formula	symmetry	theory	remark	net spin moment [μB/atom]
O6Sc2SnZr	P1	r2SCAN meta-GGA	-	0.00
NaCaCuCl4	Pnma	r2SCAN meta-GGA	-	0.00
Co2MnO5(OH)	Cm	r2SCAN meta-GGA	the magnetic order is undecided	0.00
Mg5P2Si	Pmmn	r²SCAN+rVV10	-	0.00